DFT results

Within optB86b-vdW, Cd2Pb2ZnSe5 (R3m) is found to have an electron band mass of 0.56 m0.
VNbC (R3m) was studied in HISS+SOC, where its calculated band-gap energy equals 0.00 eV.
HfW2TiO8 (Imm2) was studied in PBEsol, where its Debye temperature (elastic) equals 488.4 K.
Within r2SCAN, SrSn2Br5Cl (Cm) is found to have an electron band mass of 0.80 m0.
In2S2Te (I41md) was studied in r2SCAN, where its V/N equals 32.2 Å³ per atom.
CsMg4PAs2 (P4/mmm) (at 4.5 GPa) was studied in r²SCAN+D3(BJ), where its V/N equals 23.0 Å³ per atom.
Al4BSb5 (R3m) was studied in optB86b-vdW (remark: doubtful: it includes the strain energy of another functional's geometry), where its ΔEf equals 0.06 eV per atom.
SrNb2Ir2 (I4/mmm) was studied in HSE06, where its calculated band-gap energy equals 0.00 eV.